Calculated properties

With r2SCAN+U, we obtain for Li2MgMnSc2O6 (Fddd) a heat of formation of -3.0 eV per atom.

With r2SCAN+U+rVV10, we obtain for Mn(AsF6)2 (R-3) a maximum local moment m_max of 4.28 μ_B, a magnetization of 0.00 T and an energy advantage of parallel spin alignment over the best alternative arrangement of -1 meV per magnetic atom.

With r2SCAN+rVV10, we obtain for ScSbO4 (P21212) an atomic volume of 12 Å^3/atom.

Calculations on V₈Si₈As₇Te (P4mm) with revTPSS yield a net spin moment of 0.0 μB per atom.

With G0W0@r2SCAN, we obtain for Au₂BaO₄ (I4₁/a) (start: r²SCAN) a smallest direct quasiparticle gap from G0W0 on top of r2SCAN of 3.28 eV and a r2SCAN-based G0W0 direct–fundamental gap difference of 0.03 eV.

With r2SCAN, we obtain for Ti₃Pr₂O₉ (P3̄c1) a mass density of 5.48 g/cc and an E_compound − E_competing phases of 45 meV atom⁻¹.

With r2SCAN, we obtain for Hf₃CuS₆ (P3̄1m) a net spin moment of 0.0 μB per atom.

With GW (G0W0@HSE06), we obtain for TiZrSe₄ (P2/m) (start: HSE06) a calculated band gap E_g of 0.7 eV.

Calculations on In₁₇GdAs₆Se₃₆ (P1) with r2SCAN+rVV10 yield a bulk modulus K of 30 GPa.

Calculations on PbGe₂₄Si₁₁O₇₂ (P1) with r2SCAN yield an atomic volume of 15 Å^3/atom.

With r2SCAN+rVV10, we obtain for an YKS₂(101̄4) slab (R3̄m) a specific surface energy of 0.6 J/m^2.

With r2SCAN+rVV10, we obtain for Pt₈Te (P3̄m1) a bulk modulus K of 84 GPa.

Calculations on a Cu₂CaO₃(0 0 1) slab (Pmmn) with r2SCAN+U+rVV10 yield a specific surface energy of 1.1 J/m^2.

With a learned potential, on slabs that it relaxed and DFT didn't, we obtain for Sn₂Ru₃ZrSr (P4/nmm) a weighted surface energy ⟨γ⟩ from the Wulff construction (slabs optimised with an ML potential, not with DFT) of 0.86 J/m^2, a fractional contribution of the dominant facet family to the Wulff surface area, using MLFF-relaxed rather than DFT-relaxed slabs of 67 %, a Wulff shape flatness (MLIP-relaxed slabs, no DFT relaxation) of 3.76, a Wulff shape elongation (MLIP-relaxed slabs, no DFT relaxation) of 1 and an equilibrium morphology sphericity (slabs optimised by ML potential, not by DFT) of 0.68.

Calculations on Bi2Sn5O13 (P-1) with r2SCAN+rVV10 yield an atomic volume of 14 Å^3/atom.

With r2SCAN, we obtain for IrGe₂ (Fm3̄m) a mass density of 10.82 g/cc, an E_compound − E_competing phases of 49 meV atom⁻¹, a cohesive energy of the solid of 5.16 eV per atom and a density of states at the Fermi energy of 0.38 per eV per atom.